According to LDA on r2SCAN+rVV10 geometries, a ferroelectric Pca2_1 Hf0.5Zr0.5O2(001) film sandwiched between W(110) electrodes under short-circuit conditions (8 cation planes thick, ordered alloy, bcc W strained to fit the film, abrupt single-domain model, polarization counted from cubic fluorite, with Sr in place of all the outermost cations and 1 O removed for each outermost cation at its top interface, at the top electrode) (remark: the same calculation in r2SCAN+rVV10 missed its lab check; includes any change in the interface's bonding) has a Φ_n(P away from electrode) − Φ_n(P toward electrode) of -1.41 eV.

According to RPBE on r2SCAN+rVV10 geometries, a shorted capacitor of polar (Pca21) Hf0.5Zr0.5O2 (001) between Ti-ended TiN(111) electrodes (8 cation planes thick, ordered alloy, rock-salt TiN strained to fit the film, abrupt single-domain model, polarization counted from cubic fluorite, with Y in place of all the outermost cations and 1/2 O removed for each outermost cation at its top interface, at the bottom electrode) (remark: the same calculation in r2SCAN+rVV10 missed its lab check; includes any change in the interface's bonding) has a Φ_n(P away from electrode) − Φ_n(P toward electrode) of 0.42 eV.